[a mean-field microkinetic model on optB88-vdW//rev-vdW-DF2 (worse than guessing on published processes)] thermal ALD of Co on the (0001) surface of Co with alternating Co(Me-amd)2 and N2O pulses, precursor first, doses: 10 Pa for 2 s then 100 Pa for 10 s, with 5 s purges, Me-amd: N,N'-dimethylacetamidinate (remark: this model missed its lab check; the model has no sink for the precursor's carbon, so any that stays limits growth; saturation is unsure, as dense layers rebuild the surface; no growth of Co, with solid C favoured; that may be false, as this functional puts deposition too far uphill): net areal density of Co atoms added per cycle at 100 °C = 0.00 atoms/nm², net areal density of Co atoms added per cycle at 200 °C = 0.0054 atoms/nm²
[harmonic transition-state theory on optB88-vdW//rev-vdW-DF2] the reaction Mo(C6H6)2* → Mo(cyclo[CCHCHCHCHCH])(C6H6)* + H* on Mo(111) (remark: the same calculation in rev-vdW-DF2 missed its lab check on barriers; an adsorbate's ring lies on the surface, and has nearly left its metal): 300 °C reverse rate constant per site at unit coverages, log10(k/s⁻¹) = -24.8
[ωB97M-V/SMD//B3LYP-D4] the aqueous cleavage of the Si-Ge bond of SiF3-Ge(SiH3)3 (a cluster model of SiGe) by HF, 3 further explicit waters, etchant at 1 mol/L, associative path (remark: this method missed its lab check; B3LYP-D4 and ωB97M-V disagree, so the saddle may be misplaced; ωB97M-V's barriers for Ge and SiGe are far above those from measured etch rates): free energy of activation ΔG_act (25 °C, max. rise from reactants or any prior minimum) = 62.5 kJ/mol, common logarithm of the transition-state theory (TST) rate per bond per second in 1 molar etchant at 25 °C = 1.8, log_10 of the per-bond second-order Eyring rate constant (M⁻¹ s⁻¹) at 25 °C in the dilute limit = 1.8
[r²SCAN on r²SCAN+rVV10 geometries] (010) β-Ga2O3 hydroxylated to 5.8 bridging and 5.8 terminal OH/nm², O atom (in C4H13N2OSn; bonded to H and Sn, and to Ga of the surface) of the adsorbed product of the step O-Sn(NMe2)3* + H2O → O-Sn(NMe2)2(OH)* + HNMe2 (earlier: Sn(NMe2)4 binds at O-H and loses NMe2 as HNMe2), surface coverage 0.73 nm⁻² (remark: the product may have lower forms): O Bader charge (ground state) = -1.28 e, q_Bader(O) with the core hole (hole charge included) = -0.80 e, Bader electrons gained by the adsorbate upon core-hole creation (overestimates the charge transfer) = 0.24
[PBEsol] Hf segregant at the Ti-terminated Mo(110)/TiN(111) coincidence interface, 1 solute per 0.98 nm², 14:13 surface unit cell match, twist angle 0.8°, TiN strain 0.2% and -2.7% (remark: the same calculation in r2SCAN missed its lab check; an idealized interface, with no sites tried inside the TiN): solute-induced change in the work of separation per solute atom in the Rice-Wang model, solute on the TiN side after fracture (negative = embrittling) = 1.58 eV
[HSE06 on r²SCAN geometries] amorphous In-Zn oxide (In:Zn = 5:1), In atom (bonded to 5 O at 2.10 to 2.15 Å), defect-free, quenched sample 6 (remark: such values missed their lab check, which had only other elements; a learned potential made the glass): ¹¹⁵In NQCC (C_Q) = 231 MHz
[RPBE//r²SCAN+rVV10] MgF2(110) surface, ligand transfer F* + In(CH3)3 → CH3* + InF(CH3)2, which hands CH3 to a top Mg atom (originally bonded to 5 F), 1.58 nm² surface cell (remark: not checked against measurements): adsorption energy before reaction (negative if bound) = 0.31 eV
[r²SCAN+rVV10] layered hexagonal (held flat) Al0.67Sc0.33N with C on 4.17% of the anion sites and O on 4.17% of the anion sites, stress-free, Al32Sc16C2N44O2 SQS supercell, one configuration: mean atomic charge of Al from Bader analysis = 2.50 e, mean atomic charge of Sc from Bader analysis = 1.88 e, mean atomic charge of N from Bader analysis = -2.31 e, mean atomic charge of O from Bader analysis = -1.54 e, mean atomic charge of C from Bader analysis = -2.86 e